monoclinic HfO<sub>2</sub> (space group P2<sub>1</sub>/c, #14), Ir<sub>i</sub> defect, net spin 1 μB at charge +4 and 0 μB at charge +3
functional: HSE06
remark: an unsure charge correction; such energies were too low in their lab check
vertical emission energy if radiative (electron capture at charge +4): 4.06 eV